Computed values

Formula; Symmetry; System; Functional; Remark; Result
ordered Zr0.5Ti0.5N; P4/mmm, tetragonal; -; PBEsol; -; DOS within ~0.4 eV of EF 0.402 states/eV per atom
Ba2CuH6; Cmce; O substituting for H (site 3 of 3), 8.33% O; PBEsol; -; DOS within ~0.4 eV of EF 0.162 states/eV per atom
hexagonal Laves phase Os2Zr; -; -; r²SCAN; -; DOS within ~0.4 eV of EF 0.853 states/eV per atom
Nb2Ti2C3N; I4/mmm, tetragonal; -; PBE; -; DOS within ~0.4 eV of EF 0.332 states/eV per atom
Sn4Cu3Au; C2/m, monoclinic; Li at the Au position (Li_Au), 1 in every 4 substituted; PBE; -; DOS within ~0.4 eV of EF 0.347 states/eV per atom
Pt3PdGe2Si2; Pm, monoclinic; -; PBE; -; DOS within ~0.4 eV of EF 0.258 states/eV per atom
CaF2-type Al2Pt; -; -; PBEsol; -; DOS within ~0.4 eV of EF 0.395 states/eV per atom
pyrite-type PtSb2; Pa-3; -; PBEsol; -; DOS within ~0.4 eV of EF 0.174 states/eV per atom
Ta3SiGe4; P-43m, cubic; -; PBE; -; "DOS within ~0.4 eV of EF 0.736 states/eV per atom; highest phonon frequency at q = 0 for the cell used in the calculation 288.7 cm^-1"
TiMoN2; P3m1; neutral Mo vacancy (site 2 of 2), 32-atom cell; PBEsol; -; DOS within ~0.4 eV of EF 0.492 states/eV per atom
Al3GaN3P; P3m1, trigonal; neutral N vacancy (V_N) (next to 1 Al and 3 Ga), calculated in a cell of 32 atoms; r²SCAN; -; DOS within ~0.4 eV of EF 0.103 states/eV per atom
ZrCuSi2; P4/nmm; Ge substituting for Si (4-fold site), under -1% of biaxial strain in the (001) plane (on the ordered crystal's own axes), 1 in 16; PBEsol; -; DOS within ~0.4 eV of EF 0.343 states/eV per atom
MoHfN2; P3m1, trigonal; neutral Hf vacancy (V_Hf), calculated in a cell of 36 atoms; PBE; -; DOS within ~0.4 eV of EF 0.504 states/eV per atom
TaHfO4; P4/mmm, tetragonal; -; PBEsol; doubtful; DOS within ~0.4 eV of EF 0.550 states/eV per atom
Heusler InCu2Lu; -; -; PBEsol; -; DOS within ~0.4 eV of EF 0.331 states/eV per atom
In2GaP2Bi; P3m1; Ge substituting for Bi, 1 in 4; PBEsol; -; DOS within ~0.4 eV of EF 0.109 states/eV per atom
CuSnO2; Pm, monoclinic; neutral O vacancy (V_O) (site 1 of 6), calculated in a cell of 24 atoms; PBE; -; DOS within ~0.4 eV of EF 0.372 states/eV per atom
Cu3AsSe4; I-42m; Zn substituting for Cu (site 1 of 2), 1 in 12; PBEsol; -; DOS within ~0.4 eV of EF 0.388 states/eV per atom
MoN; P63/mmc; O substituting for N, 25% O; rev-vdW-DF2; -; DOS within ~0.4 eV of EF 0.585 states/eV per atom
C15 Al2Y; -; neutral B interstitial (B_i), calculated in a cell of 24 atoms; PBE; -; DOS within ~0.4 eV of EF 0.420 states/eV per atom
PbSnSi6C4Ge4; Pm, monoclinic; -; PBE; -; DOS within ~0.4 eV of EF 0.285 states/eV per atom
ordered Ge0.25Si0.75; R-3, rhombohedral; -; r²SCAN; -; DOS within ~0.4 eV of EF 0.100 states/eV per atom
MoTaS4; P-6m2, hexagonal; Sb at the Mo position (Sb_Mo), 1 in every 4 substituted; optB88-vdW; doubtful; DOS within ~0.4 eV of EF 0.455 states/eV per atom
Fe3C; Pnma, orthorhombic; -; PBE; -; "DOS within ~0.4 eV of EF 0.928 states/eV per atom; near-EF spin polarization -7.20 %; largest local spin magnetic moment μ_spin 1.858 μB"
TaSiC2; P3m1, trigonal; Sb at the Ta position (Sb_Ta) (site 1 of 2), 1 in every 8 substituted; vdW-DF-cx; -; DOS within ~0.4 eV of EF 0.306 states/eV per atom
Ti2CN; R-3m; -; PBE; -; DOS within ~0.4 eV of EF 0.309 states/eV per atom
ordered In0.5Ga0.5Te; Pm, monoclinic; neutral antisite Te on the In sublattice (Te_In) (site 1 of 3), calculated in a cell of 24 atoms; PBEsol; doubtful; DOS within ~0.4 eV of EF 0.422 states/eV per atom
Sn5CdO6; Pmm2, orthorhombic; S at the O position (S_O) (site 1 of 4), 1 in every 12 substituted; rVV10; -; DOS within ~0.4 eV of EF 0.084 states/eV per atom
Ru3LaC2; P6/mmm, hexagonal; neutral antisite Ru on the La sublattice (Ru_La), calculated in a cell of 36 atoms; PBE; -; DOS within ~0.4 eV of EF 0.475 states/eV per atom
Co3NiSi8; Pm-3m; -; PBE; -; DOS within ~0.4 eV of EF 0.248 states/eV per atom
GaInNAs; P3m1, trigonal; -; PBEsol; -; DOS within ~0.4 eV of EF 0.097 states/eV per atom
TiRbPBr2; P-6m2, hexagonal; neutral antisite Ti on the P sublattice (Ti_P), calculated in a cell of 35 atoms; PBE; -; DOS within ~0.4 eV of EF 0.484 states/eV per atom